Calculated properties

DFT-HSE06 gives the point defect Mg_Cu in rhombohedral CuScO2 a transition level above valence band (+1/0) of 2.59 eV, a transition level below conduction band (+1/0) of 1.01 eV, a transition level above valence band (0/-1) of 3.01 eV and a transition level below conduction band (0/-1) of 0.59 eV.
r2SCAN with HSE06 band edges gives Ca on K's site in KPO3 (space group P21/c) (site 4e at 0.23 0.08 0.88) a transition level above valence band (+1/-1) of 5.32 eV and a transition level below conduction band (+1/-1) of 1.72 eV.
DFT-HSE06 gives S on In's site in InPS4 (space group I-4) a transition level above valence band (0/-1) of 1.06 eV and a transition level below conduction band (0/-1) of 2.43 eV.
r2SCAN+rVV10 with HSE06 band edges gives the point defect Va_P in orthorhombic SiP (space group Cmc2_1) (Wyck. 4a, frac. coords. 0 0.11 0.35) a transition level above valence band (+1/0) of 0.22 eV, a transition level below conduction band (+1/0) of 1.65 eV, a transition level above valence band (0/-1) of 0.73 eV and a transition level below conduction band (0/-1) of 1.14 eV.
r2SCAN with HSE06 band edges gives Al on Ge's site in Be2GeSiP4 (space group I-4) a transition level above valence band (0/-1) of 0.06 eV and a transition level below conduction band (0/-1) of 1.52 eV.
DFT-HSE06 gives the point defect Cu_i in sinnerite (Cu6As4S9) a transition level above valence band (+1/-1) of 0.56 eV and a transition level below conduction band (+1/-1) of 0.55 eV.
DD-RSH-CAM predicts that the point defect Va_La in La2Ti2SiO9 (space group C2/m) (lattice site 4i, frac. coords [0.11, 0, 0.69]) has a transition level above valence band (-1/-3) of 2.52 eV and a transition level below conduction band (-1/-3) of 3.02 eV.
DFT-HSE06 gives the point defect S_Cd in CdBeS2 (space group I-42d) a transition level above valence band (+1/0) of 0.66 eV, a transition level below conduction band (+1/0) of 2.87 eV, a transition level above valence band (0/-1) of 2.18 eV, a transition level below conduction band (0/-1) of 1.34 eV, a transition level above valence band (-1/-2) of 2.39 eV and a transition level below conduction band (-1/-2) of 1.13 eV.
DFT-HSE06 predicts that the point defect Al_P in Ca3Al2P4 (space group C2/c) (Wyckoff site 8f, x = 0.11, y = 0.33, z = 0.48) (remark: further charges may be stable) has a transition level above valence band (+4/+3) of 0.22 eV, a transition level below conduction band (+4/+3) of 1.71 eV, a transition level above valence band (+3/+2) of 0.45 eV, a transition level below conduction band (+3/+2) of 1.48 eV, a transition level above valence band (+2/+1) of 0.50 eV and a transition level below conduction band (+2/+1) of 1.43 eV.
DD-RSH-CAM predicts that O vacancy in Ba2Ca(BO3)2 (space group C2/m) (site 8j at 0.02 0.28 0.27) has a transition level above valence band (-1/-2) of 7.60 eV and a transition level below conduction band (-1/-2) of 0.21 eV.
DFT-HSE06 gives the point defect La_Ba in Ba3ZnON2 (space group P4/mmm) (Wyckoff position 2h (0.5, 0.5, 0.28)) (remark: further charges may be stable) a transition level above valence band (+1/0) of 1.29 eV and a transition level below conduction band (+1/0) of 0.00 eV.
DFT-r2SCAN predicts that the H_i–N_O center in anatase (TiO2) (remark: N_O–H_i(+6) may not be converged) has a transition level above valence band (+6/0) of 1.19 eV.
DFT-HSE06 gives W vacancy in Mg3WN4 (space group Pmn21) (remark: further charges may be stable) a transition level above valence band (+2/+1) of 2.01 eV, a transition level below conduction band (+2/+1) of 2.81 eV, a transition level above valence band (+1/0) of 2.66 eV, a transition level below conduction band (+1/0) of 2.16 eV, a transition level above valence band (0/-1) of 3.58 eV and a transition level below conduction band (0/-1) of 1.25 eV.
r2SCAN with HSE06 band edges predicts that Li on Zn's site in Zn2SeS (space group P3m1) (site 1a at 0 0 0) has a transition level above valence band (0/-1) of 0.13 eV and a transition level below conduction band (0/-1) of 2.53 eV.
r2SCAN with HSE06 band edges gives the point defect Va_O in CaSi(BO3)2 (space group R-3) a transition level above valence band (+2/0) of 4.18 eV, a transition level below conduction band (+2/0) of 3.67 eV, a transition level above valence band (0/-1) of 6.47 eV, a transition level below conduction band (0/-1) of 1.38 eV, a transition level above valence band (-1/-2) of 7.35 eV and a transition level below conduction band (-1/-2) of 0.50 eV.
DFT-r2SCAN predicts that the Sr_Hf–La_Hf center in ordered Hf0.5Zr0.5O2 (space group Pc) (long-range-ordered alloy) (remark: the host may rearrange around La_Hf–Sr_Hf(+1)) has a transition level above valence band (+1/0) of 0.03 eV.
DFT-HSE06 gives C vacancy in CdC4N2H4Cl2 (space group C2/m) a transition level above valence band (+2/+1) of 0.36 eV, a transition level below conduction band (+2/+1) of 3.48 eV, a transition level above valence band (+1/0) of 1.76 eV, a transition level below conduction band (+1/0) of 2.09 eV, a transition level above valence band (0/-1) of 3.51 eV and a transition level below conduction band (0/-1) of 0.34 eV.
DFT-HSE06 gives the Hf_Al–F_O center in α-Al2O3 (space group R-3c) a transition level above valence band (+2/+1) of 5.98 eV, a transition level below conduction band (+2/+1) of 2.13 eV, a transition level above valence band (+1/0) of 6.34 eV, a transition level below conduction band (+1/0) of 1.77 eV, a transition level above valence band (0/-1) of 6.64 eV and a transition level below conduction band (0/-1) of 1.46 eV.
DD-RSH-CAM predicts that the point defect Si_Ga in MgGa4O7 (space group C2/c) (Wyckoff site 8f, x = 0.15, y = 0.08, z = 0.83) (remark: further charges may be stable) has a transition level above valence band (+1/-1) of 6.40 eV and a transition level below conduction band (+1/-1) of 0.09 eV.
r2SCAN+rVV10 with HSE06 band edges gives the point defect N_O in SI2O6 (space group C2/c) (Wyckoff site 8f, x = 0.22, y = 0.49, z = 0.14) a transition level above valence band (+1/0) of 0.70 eV, a transition level below conduction band (+1/0) of 2.38 eV, a transition level above valence band (0/-1) of 1.40 eV and a transition level below conduction band (0/-1) of 1.68 eV.
r2SCAN with HSE06 band edges gives the point defect Sb_Ge in Be2SnGeAs4 (space group I-4) a transition level above valence band (+1/0) of 0.99 eV and a transition level below conduction band (+1/0) of 0.31 eV.
DFT-HSE06 gives the Na_i–Al_Si center in alpha-quartz SiO2 (space group P3_221) (remark: the host may rearrange around Al_Si–Na_i(-2); some electrons of Al_Si–Na_i(-2) may be the host's own) a transition level above valence band (0/-2) of 7.53 eV and a transition level below conduction band (0/-2) of 0.26 eV.
DFT-HSE06 gives F vacancy in alpha-KHF2 (space group I4/mcm) a transition level above valence band (+1/-1) of 6.92 eV and a transition level below conduction band (+1/-1) of 2.48 eV.
DFT-HSE06 gives the point defect F_Se in Cu2ZnSnSe3S (space group P1) (Wyck. 1a, frac. coords. 0.16 0.64 0.78) a transition level above valence band (+1/-1) of 0.66 eV and a transition level below conduction band (+1/-1) of 0.25 eV.
DFT-HSE06 gives the point defect Cu_Ca in CaCuSb (space group P6_3/mmc) a transition level above valence band (0/-1) of 0.00 eV and a transition level below conduction band (0/-1) of 0.29 eV.
DFT-r2SCAN predicts that the O_i–Zr_Hf center in ferroelectric orthorhombic HfO2 has a transition level above valence band (0/-2) of 1.50 eV.
DFT-HSE06 predicts that interstitial H in CuMg2AlSe4 (space group I-42m) has a transition level above valence band (+1/-1) of 1.43 eV and a transition level below conduction band (+1/-1) of 1.29 eV.
DFT-HSE06 predicts that O vacancy in Zn3O(SO4)2 (space group P21/m) (site 2e at 0.98 0.25 0.51) (remark: further charges may be stable) has a transition level above valence band (+2/0) of 1.90 eV and a transition level below conduction band (+2/0) of 3.72 eV.
r2SCAN with HSE06 band edges gives the point defect N_S in Y2OS2 (space group P2_1/c) (site multiplicity 4, Wyckoff letter e, coordinates 0.42 0.22 0.47) a transition level above valence band (+3/+2) of 0.11 eV, a transition level below conduction band (+3/+2) of 3.48 eV, a transition level above valence band (+2/+1) of 0.54 eV, a transition level below conduction band (+2/+1) of 3.04 eV, a transition level above valence band (+1/-1) of 1.49 eV and a transition level below conduction band (+1/-1) of 2.09 eV.
r2SCAN+rVV10 with HSE06 band edges predicts that the point defect Va_O in Sn2(SO4)3 (space group P-1) (lattice site 2i, frac. coords [0.32, 0.39, 0.86]) (remark: further charges may be stable; From another starting structure this defect rearranged the whole cell, so a lower form exists, its energies are upper limits, and its levels may be wrong) has a transition level above valence band (+2/0) of 0.84 eV and a transition level below conduction band (+2/0) of 3.77 eV.
DFT-HSE06 predicts that the point defect Te_Br in Cu3P4S3Br3 (space group Pnma) (8d: 0.2, 0.05, 0.84) has a transition level above valence band (0/-1) of 1.37 eV and a transition level below conduction band (0/-1) of 1.34 eV.
r2SCAN with HSE06 band edges gives the point defect S_F in Hg2(AsO4)F (space group C2/c) (remark: further charges may be stable) a transition level above valence band (+2/+1) of 0.51 eV, a transition level below conduction band (+2/+1) of 1.70 eV, a transition level above valence band (+1/-1) of 1.20 eV and a transition level below conduction band (+1/-1) of 1.00 eV.